Computed values

## cubic KSrCeSbO6 (space group F-43m)
DFT-r2SCAN results
volume: 14.7 Å^3/atom